Computed values

Compound & Space group & Method & Result \\
\hline
BaRhZn4 & Pmma & r2SCAN meta-GGA & mean Bader basin volume V_Bader of Ba 28.7 Å3; mean Bader basin volume V_Bader of Rh 21.1 Å3; mean Bader basin volume V_Bader of Zn 18.4 Å3 \\
Ga₂InPd₈ & No. 71 & r2SCAN meta-GGA & mean Bader basin volume V_Bader of Pd 16.7 Å3; mean Bader basin volume V_Bader of In 14.4 Å3; mean Bader basin volume V_Bader of Ga 11.6 Å3 \\
Bi₂TlSr₃ & No. 71 & r²SCAN+rVV10 & mean Bader basin volume V_Bader of Sr 22.2 Å3; mean Bader basin volume V_Bader of Tl 39.5 Å3; mean Bader basin volume V_Bader of Bi 54.8 Å3 \\
In₂Sr₃O₅F₂ & No. 139 & r2SCAN meta-GGA & mean Bader basin volume V_Bader of Sr 18.1 Å3; mean Bader basin volume V_Bader of In 11.1 Å3; mean Bader basin volume V_Bader of O 14.8 Å3; mean Bader basin volume V_Bader of F 17.6 Å3 \\
Hf₄Ge₂CN & No. 164 & r2SCAN meta-GGA & mean Bader basin volume V_Bader of Hf 13.2 Å3; mean Bader basin volume V_Bader of Ge 22.7 Å3; mean Bader basin volume V_Bader of C 13.7 Å3; mean Bader basin volume V_Bader of N 12.1 Å3 \\
CdMg₄S₅ & No. 119 & r2SCAN meta-GGA & mean Bader basin volume V_Bader of Mg 6.4 Å3; mean Bader basin volume V_Bader of Cd 20.4 Å3; mean Bader basin volume V_Bader of S 37.2 Å3 \\
Ga₂RhCo & No. 123 & r2SCAN meta-GGA & mean Bader basin volume V_Bader of Co 12.2 Å3; mean Bader basin volume V_Bader of Rh 16.1 Å3; mean Bader basin volume V_Bader of Ga 11.2 Å3 \\
Au₆Sr₂GeSi & No. 59 & r2SCAN meta-GGA & mean Bader basin volume V_Bader of Sr 19.3 Å3; mean Bader basin volume V_Bader of Au 26.5 Å3; mean Bader basin volume V_Bader of Ge 16.0 Å3; mean Bader basin volume V_Bader of Si 11.3 Å3 \\
Al₃AgLa & No. 107 & r2SCAN meta-GGA & mean Bader basin volume V_Bader of La 23.5 Å3; mean Bader basin volume V_Bader of Ag 30.6 Å3; mean Bader basin volume V_Bader of Al 17.1 Å3 \\
Zr₂CsCl₇ & No. 11 & r²SCAN+rVV10 & mean Bader basin volume V_Bader of Cs 37.2 Å3; mean Bader basin volume V_Bader of Zr 13.5 Å3; mean Bader basin volume V_Bader of Cl 30.0 Å3 \\
AlCo₅ & No. 12 & r2SCAN meta-GGA & mean Bader basin volume V_Bader of Co 12.4 Å3; mean Bader basin volume V_Bader of Al 5.7 Å3 \\
VCu₃Ba₂S₆ & No. 15 & r2SCAN meta-GGA & mean Bader basin volume V_Bader of Ba 27.4 Å3; mean Bader basin volume V_Bader of Cu 12.8 Å3; mean Bader basin volume V_Bader of V 9.3 Å3; mean Bader basin volume V_Bader of S 26.9 Å3 \\
ZnPd₃Sr₂As₄ & No. 115 & r2SCAN meta-GGA & mean Bader basin volume V_Bader of Sr 18.4 Å3; mean Bader basin volume V_Bader of Pd 20.3 Å3; mean Bader basin volume V_Bader of Zn 15.2 Å3; mean Bader basin volume V_Bader of As 22.1 Å3 \\
In₆Cu₆Sc & No. 71 & r2SCAN meta-GGA & mean Bader basin volume V_Bader of Sc 12.9 Å3; mean Bader basin volume V_Bader of Cu 14.3 Å3; mean Bader basin volume V_Bader of In 20.4 Å3 \\
Ni₄La₃As₄ & No. 71 & r2SCAN meta-GGA & mean Bader basin volume V_Bader of La 21.2 Å3; mean Bader basin volume V_Bader of Ni 14.8 Å3; mean Bader basin volume V_Bader of As 21.5 Å3 \\
Rb₂ThS₄H₂ & No. 12 & r²SCAN+rVV10 & mean Bader basin volume V_Bader of Rb 27.9 Å3; mean Bader basin volume V_Bader of Th 21.3 Å3; mean Bader basin volume V_Bader of H 7.5 Å3; mean Bader basin volume V_Bader of S 34.4 Å3 \\
CsEuB₃H₁₂ & No. 18 & r2SCAN meta-GGA & mean Bader basin volume V_Bader of Cs 38.9 Å3; mean Bader basin volume V_Bader of Eu 19.2 Å3; mean Bader basin volume V_Bader of B 3.7 Å3; mean Bader basin volume V_Bader of H 10.2 Å3 \\
NbWMo2 & Fm-3m & r2SCAN meta-GGA & mean Bader basin volume V_Bader of Nb 14.0 Å3; mean Bader basin volume V_Bader of W 17.9 Å3; mean Bader basin volume V_Bader of Mo 16.4 Å3 \\
TiZrSbAs & No. 187 & r2SCAN meta-GGA & mean Bader basin volume V_Bader of Zr 15.1 Å3; mean Bader basin volume V_Bader of Ti 11.2 Å3; mean Bader basin volume V_Bader of Sb 31.2 Å3; mean Bader basin volume V_Bader of As 25.6 Å3 \\
BaBO₃H & No. 14 & r2SCAN meta-GGA & mean Bader basin volume V_Bader of Ba 25.5 Å3; mean Bader basin volume V_Bader of H 1.5 Å3; mean Bader basin volume V_Bader of B 1.8 Å3; mean Bader basin volume V_Bader of O 17.8 Å3 \\
Nb₂TiBaO₈ & No. 12 & r2SCAN meta-GGA & mean Bader basin volume V_Bader of Ba 26.0 Å3; mean Bader basin volume V_Bader of Ti 6.8 Å3; mean Bader basin volume V_Bader of Nb 11.8 Å3; mean Bader basin volume V_Bader of O 17.4 Å3 \\
Rh₃Mg₂CaO₈ & No. 160 & r2SCAN meta-GGA & mean Bader basin volume V_Bader of Ca 12.7 Å3; mean Bader basin volume V_Bader of Mg 5.1 Å3; mean Bader basin volume V_Bader of Rh 11.9 Å3; mean Bader basin volume V_Bader of O 13.0 Å3 \\
MnAgCaCl₆ & No. 163 & r²SCAN+U & mean Bader basin volume V_Bader of Ag 18.3 Å3; mean Bader basin volume V_Bader of Ca 13.2 Å3; mean Bader basin volume V_Bader of Mn 10.2 Å3; mean Bader basin volume V_Bader of Cl 29.1 Å3 \\
CrNaP₂S₇ & No. 5 & r2SCAN meta-GGA & mean Bader basin volume V_Bader of Na 11.4 Å3; mean Bader basin volume V_Bader of Cr 9.9 Å3; mean Bader basin volume V_Bader of P 10.2 Å3; mean Bader basin volume V_Bader of S 29.9 Å3 \\